Simulation summary

[HSE] monoclinic HfO2 [P21/c], F on O's site next to interstitial H: E_b for Fermi level at the host's own trapped hole's level (energy released on pairing) = -0.14 eV, E_b for Fermi level in the middle of the gap (energy released on pairing) = -0.14 eV, E_b for Fermi level at the conduction band minimum (energy released on pairing) = 0.56 eV, E_b for neutral defects (energy released on pairing) = 3.29 eV
[HSE] wurtzite GaN [P63mc], Be on Ga's site next to a vacancy of Ga (remark: Be_Ga–v_Ga(-4) may not be converged; Be_Ga–v_Ga can rearrange into a lower defect): E_b for Be_Ga[−] + V_Ga[3−] -> (Be_Ga-V_Ga)[4−] (energy released on pairing) = -1.26 eV
[HSE] 4H-SiC, pair made of a Cl-on-C substitution and a vanadium-on-Si substitution: E_b for Fermi level at the valence band maximum (energy released on pairing) = 0.04 eV, E_b for Fermi level in the middle of the gap (energy released on pairing) = 2.06 eV, E_b for Fermi level at the conduction band minimum (energy released on pairing) = 0.95 eV, E_b for neutral defects (energy released on pairing) = 2.13 eV
[HSE] wurtzite ZnO [P63mc], Ag on Zn's site next to a vacancy of Zn: E_b for Fermi level at the valence band maximum (energy released on pairing) = 0.24 eV, E_b for Fermi level in the middle of the gap (energy released on pairing) = 0.43 eV, E_b for Fermi level at the conduction band minimum (energy released on pairing) = -0.66 eV, E_b for neutral defects (energy released on pairing) = 0.65 eV
[HSE] HfZrO₄ [Pc], pair made of a F-on-O substitution and a W-on-Hf substitution, chemically ordered alloy (remark: some electrons of F_O–W_Hf(-2) may be the host's own; some electrons of W_Hf(-3) may be the host's own): E_b for F_O[+] + W_Hf[3−] -> (F_O-W_Hf)[2−] (energy released on pairing) = 0.71 eV
[HSE] rutile SnO₂ [P4₂/mnm], pair made of an In-on-Sn substitution and a N-on-O substitution: E_b for In_Sn[−] + N_O[0] -> (In_Sn-N_O)[−] (energy released on pairing) = -0.10 eV
[PBE0] β-Si₃N₄, pair made of a Si-on-N antisite and interstitial H: E_b for Si_N[+] + Hᵢ[+] -> (Si_N-Hᵢ)[2+] (energy released on pairing) = -0.67 eV, E_b for Si_N[−] + Hᵢ[+] -> (Si_N-Hᵢ)[0] (energy released on pairing) = 2.26 eV, E_b for Si_N[−] + Hᵢ[−] -> (Si_N-Hᵢ)[2−] (energy released on pairing) = -0.07 eV
[HSE] 3C-GaP, pair made of a Si-on-Ga substitution and a Te-on-P substitution: E_b for Si_Ga[+] + Te_P[+] -> (Si_Ga-Te_P)[2+] (energy released on pairing) = -0.55 eV, E_b for Si_Ga[+] + Te_P[+] + 2 e⁻ -> (Si_Ga-Te_P)[0] (energy released on pairing) = 0.97 eV